interstitial O atom beneath the Ru(0001) surface, the most weakly bound atom of an adsorbed layer of 15.7 O atoms/nm² (9 per cell), with the others left on the surface, most stable site up to 2.15 Å deep
functional: BEEF-vdW on rescaled rev-vdW-DF2 geometries
remark: the same calculation in rev-vdW-DF2 missed its lab check on pure metals
energy relative to adsorbed O: 2.32 eV